r²SCAN+D4 predicts that AgCdAlTe3 (space group Cm, no. 8) (remark: doubtful) has a mh* (harmonic average over directions) of 0.633 m₀.